{"formula": "RuTi", "sg": "Pm-3m", "case": "N trapped at a vacancy of Ru", "xc": "r2SCAN+rVV10 on rescaled r2SCAN geometries", "remark": "not checked against measurements", "base-10 logarithm of the number of vacancies per host atom needed to bind half of the nitrogen atoms at 100 °C": -24.6, "base-10 logarithm of the number of vacancies per host atom needed to bind half of the nitrogen atoms at 400 °C": -13.8, "base-10 logarithm of the number of vacancies per host atom needed to bind half of the nitrogen atoms at 800 °C": -8.8}